First-principles data

NbPt4SSe9 (space group P3m1, trigonal) by r2SCAN+rVV10 -> unit-cell edge length a 3.673 angstrom, unit-cell parameter c 27.85 angstrom, mass density 8.248 g cm⁻³, average nearest-neighbour interatomic distance 2.517 angstrom
Fr2NiH4 (space group I4/mmm), at 1.5 GPa by r2SCAN+rVV10 -> theoretical band gap Eg 1.1 eV
Zr2Sn2S7Se (space group Cm, monoclinic) by PBEsol (remark: doubtful: the gap is so narrow that the bands may be inverted) -> conduction-band effective mass 0.52 m0
HfSnO4 (space group P-3m1, trigonal) by r2SCAN -> conduction-band effective mass 0.46 m0
LaLuAl2O6 (space group P4/mmm, tetragonal) by HSE06 -> unit-cell edge length a 3.719 angstrom, unit-cell parameter c 7.433 angstrom, mass density 7.492 g cm⁻³, average nearest-neighbour interatomic distance 2.000 angstrom, distance from lutetium to the closest atom in its first coordination shell 2.586 angstrom, d_max from Lu to its first coordination shell 2.630 angstrom
Sr6TeS4Se (space group C2/m, monoclinic), 1 GPa by HSE06 -> unit-cell edge length a 7.543 angstrom, b lattice parameter 13.05 angstrom, unit-cell parameter c 7.539 angstrom, mass density 4.092 g cm⁻³, average nearest-neighbour interatomic distance 2.994 angstrom, distance from sulfur to the closest atom in its first coordination shell 2.957 angstrom
Sr4CaO5 (space group I4/m, tetragonal) by r2SCAN (remark: doubtful) -> conduction-band effective mass 0.53 m0
K2BaMnV2O8 (space group P-3m1), +2% biaxial strain in the (11-20) plane by PBEsol+U -> magnetic moment per atom 0.4 Bohr magnetons per atom
Mg2NiGaO6 (space group R3, rhombohedral), biaxial ε∥ = -0.5%, (0001) plane by vdW-DF2 -> magnetic moment per atom 0.1 Bohr magnetons per atom
MgZnSe2 (space group R3m, rhombohedral) by LDA -> volume per atom 23 Å^3/atom
C4H6N2Se3 (space group P21/c, monoclinic), constrained to the C4H6N2S3 lattice by LDA -> direction-averaged hole mass mh (harmonic mean) 2.358 m0
C20H19NO4 (space group P-1, triclinic), (010) biaxial strain, ε∥ = -3.6%, ε⊥ = 0 by r2SCAN+D3(BJ) (remark: doubtful) -> direction-averaged hole mass mh (harmonic mean) 3.412 m0
CrMg6 (space group Fm-3m, cubic) by PET-OMat-S (machine-learned potential) (remark: not the ground state) -> volume per atom 23 Å^3/atom
Hf4Ga3Al (space group Pmm2, orthorhombic) by MS-B86bl -> volume per atom 19 Å^3/atom
Ta2As2P (space group Cm, monoclinic) by r2SCAN -> DOS within ~0.2 eV of EF 0.551 states/eV per atom
TaNb2VN4 (space group Pmm2, orthorhombic), biaxial ε∥ = +2%, (001) plane by r2SCAN -> d_max from V to its first coordination shell 2.189 angstrom, strain component in the direction normal to (001) -1.051 %
NbIr2Co (space group Amm2) by LDA (remark: doubtful: it includes the strain energy of another functional's geometry) -> formation enthalpy -0.5 eV per atom
MnOs3Al2 (space group Cmmm, orthorhombic), 8 GPa by LDA -> DOS within ~0.2 eV of EF 0.674 states/eV per atom, DOS spin polarization near EF 28.24 %, largest on-site spin moment 2.221 μB
C6H2F4O2 (space group P21/c), +3% biaxial strain in the (010) plane, other dimensions held by MS1 -> theoretical band gap Eg 3.4 eV
NaGeBiTe3 (space group P3m1, trigonal), +2% [0001] uniaxial strain by HSE06 -> mean ε_trans -0.433 %
langasite-type Sr3Fe3Si2NbO14, 120° spin structure by LDA -> energy difference E − E(ferromagnetic start) -88.80 meV per Fe atom
WSCl4 (space group P-1, triclinic) by PBEsol -> theoretical direct band gap 1.728 eV
In3Ga4P6As (space group Cm) by r2SCAN -> unit-cell edge length a 17.52 angstrom, b lattice parameter 4.005 angstrom, unit-cell parameter c 9.833 angstrom, mass density 4.591 g cm⁻³, average nearest-neighbour interatomic distance 2.406 angstrom, angle between the a and c axes of the conventional cell 112.1 deg
ZnO (space group F-43m), +3.38% shear strain between [110] and [001] by PET-MAD-S 1.6 (machine-learned potential) -> energy relative to the unstrained structure 2.975 meV per atom, shear stress σs 2.333 GPa
C6F4I2 (space group P21/c, monoclinic) by r2SCAN+D3(BJ)-ATM -> conduction-band effective mass 0.78 m0
CaFeSi2O6 (space group C2/c), spins alternating (001) planes by PBEsol+U -> magnetic moment per atom 0.0 Bohr magnetons per atom
Mn2PdNi6 (space group C2/m, monoclinic) by r2SCAN -> volume per atom 12 Å^3/atom
CuTi4Al5 (space group P4/mmm), +2.25% shear strain between [001] and [110] by optB88-vdW -> DOS within ~0.2 eV of EF 0.736 states/eV per atom
AgBC4P4 (space group P-43m, cubic) by GW (G₀W₀@HSE06) -> E_onset (α = 10 μm⁻¹) 5.627 eV, reflectance R at λ = 589 nm 9.341 %, refractive index n (λ = 589 nm) 1.880, extinction coefficient at 589 nm 0.000, refractive index n (λ = 193 nm) 2.291, extinction coefficient at 193 nm 2.248
AuCl3 (space group P21/c, monoclinic), -1% [100] uniaxial strain by r2SCAN+D3(BJ) -> theoretical band gap Eg 1.4 eV
K4Na2SbBi (space group P-6m2, hexagonal), -2.4% [1-100] uniaxial strain by PBEsol -> energy relative to the unstrained structure 2.139 meV per atom, uniaxial stress (+ tensile, − compressive) -0.722 GPa
Cd2Zn2STe3 (space group R3m), on the lattice of Hg2Zn2STe3 by B1WC -> theoretical band gap Eg 0.9 eV